gallium hafnium zirconium nitride (GaHfZr$_2$N$_4$) in P2/m, monoclinic | DFT (PBEsol) | average Ga-site bond length (6 nearest neighbors): 2.161 Å
SnGa$_2$GeO$_7$ in Cm, monoclinic | hybrid DFT (HSE06) | average Ga-site bond length (6 nearest neighbors): 2.125 Å
barium titanium gallium oxide (BaTi$_2$GaO$_6$) in Cm, monoclinic | DFT (r2SCAN) | average Ga-site bond length (6 nearest neighbors): 2.032 Å
lithium gallium manganese selenide (Li$_2$GaMnSe$_4$) in P2/m, monoclinic | DFT (r2SCAN) | average Ga-site bond length (6 nearest neighbors): 2.595 Å
Ga$_2$SSe$_2$ in C2/m, monoclinic | DFT (r2SCAN) | average Ga-site bond length (6 nearest neighbors): 2.605 Å
Zr2GaSe4 in P2/m | DFT (r2SCAN) | average Ga-site bond length (6 nearest neighbors): 3.084 Å